Crystal & Symmetry & System & Theory & Result \\
\hline
Al$_{3}$GaMn & Imma & - & r²SCAN & density of states within about 0.2 eV of the Fermi level 0.356 states/eV per atom; spin polarisation near the Fermi level -10.70 %; largest spin moment on one atom 1.852 μB \\
AlGa$_{4}$In$_{2}$P$_{7}$ & R3m & - & PET-OMAD-S (machine-learned potential) & elastic constant C44 32.35 GPa; Poisson's ratio (Hill average) 0.282; Vickers hardness (empirical estimate) 5.645 GPa; longitudinal speed of sound in a polycrystal 5.466 km/s; transverse speed of sound in a polycrystal 3.011 km/s; elastic Debye temperature 358.5 K \\
Hf4Ru3Co & Pmmm & on the lattice of Hf4Fe3Co & r²SCAN & density of states within about 0.2 eV of the Fermi level 0.502 states/eV per atom \\
AlAg$_{2}$ & Pmmn & - & PET-OMat-S (machine-learned potential) & volume 17 Å³ per atom \\